Formula & Space group & Case & Theory & Remark & Enthalpy of formation [eV per atom] & measured \\
\hline
ZnTiNiO4 & Imma & - & GGA-PBEsol & doubtful: it includes the strain energy of another functional's geometry & -2.05 & - \\
MoSi$_3$C$_4$ & Cm, no. 8 & - & GGA-PBE & - & 0.10 & - \\
Y$_2$TaNO$_8$ & Cm, no. 8 & - & GGA-PBE & - & -2.13 & - \\
InAl$_3$N$_4$ & Pm, no. 6 & - & GGA-PBEsol & - & -1.23 & - \\
InBTeF$_4$ & F$\bar{4}$3m, no. 216 & - & LDA & - & -2.12 & - \\
Sr$_2$CoB$_6$O$_{12}$ & R$\bar{3}$, no. 148 & - & PBE+U & - & -2.86 & - \\
LiBiZr$_2$O$_6$ & P4/mmm, no. 123 & - & MACE-MPA-0+D3(BJ) (machine-learned potential) & - & -2.57 & - \\
Sn$_2$Si$_5$Ge$_7$ & Imm2, no. 44 & Imm2-ordered, unlike-pair fraction 48% & PET-OMAD-S (machine-learned potential) & - & 0.04 & - \\
FeAl$_2$O$_4$ & I4$_1$/amd, no. 141 & - & PBE+U & - & -2.91 & FeAl2O4 (cubic, Fd-3m): formation enthalpy -1975 kJ/mol \\
MnFePtNi & P3m1 & - & GGA-PBEsol & doubtful & 0.01 & - \\
GeSnO$_2$ & P4mm, no. 99 & - & rVV10 & - & -1.32 & - \\
In$_2$GaSb$_3$ & I$\bar{4}$m2, no. 119 & - & LDA & doubtful: it includes the strain energy of another functional's geometry & -0.06 & - \\
CoPdGe & P-62m & - & GGA-PBE & - & -0.25 & - \\
Ga$_2$Al$_2$AsSb$_3$ & P$\bar{4}$m2, no. 115 & - & r²SCAN & doubtful: it includes the strain energy of another functional's geometry & -0.29 & - \\
Na$_5$EuNbAs$_4$ & Cc, no. 9 & - & PBE+U & - & -0.62 & - \\
Al$_3$PAs$_2$ & Imm2, no. 44 & - & GGA-PBEsol & - & -0.48 & - \\
Sr$_2$HfTiO$_6$ & I4/m, no. 87 & - & r²SCAN & doubtful: it includes the strain energy of another functional's geometry & -3.61 & - \\
Fe$_3$PdPt$_3$Ni$_5$ & Pmmm, no. 47 & - & MACE-MPA-0 (machine-learned potential) & - & -0.13 & - \\
Mn$_3$NiN & P4/mmm, no. 123 & - & GGA-PBE & doubtful: it includes the strain energy of another functional's geometry & -0.13 & - \\
Ti2Ge2SeS & P4mm & - & GGA-PBE & doubtful: it includes the strain energy of another functional's geometry & -0.77 & - \\
HgSbSe$_2$ & P3m1, no. 156 & - & GGA-PBE & - & -0.01 & - \\
InGa$_3$Te$_2$Se$_2$ & P3m1, no. 156 & - & PBE+D3(BJ) & - & -0.39 & - \\
KAgO & F$\bar{4}$3m, no. 216 & - & MACE-MPA-0 (machine-learned potential) & - & -0.44 & - \\
Mg$_6$S$_3$Se$_2$Te & Cm, no. 8 & - & PET-OMAD-S (machine-learned potential) & - & -1.24 & - \\